Simulation summary

Q: What does PET-OMat-S (machine-learned potential) give for half-Heusler TiPtGe?
A: The softest optical mode frequency at q = 0 (negative if unstable) is 189.6 cm^-1.

Task: estimate the DFT-LDA result for Mn4Pd3Ni in P4/mmm.
Answer: total magnetic moment per atom 2.19 μB/atom